{"compound": "tetragonal Zr3Tc2Al", "space_group": "P4/mmm, No. 123", "method": "r2SCAN", "partial DOS of Zr 4d states at EF per eV and Zr atom": 0.44, "partial DOS of Tc 4d states at EF per eV and Tc atom": 0.36, "partial DOS of Al 3p states at EF per eV and Al atom": 0.24}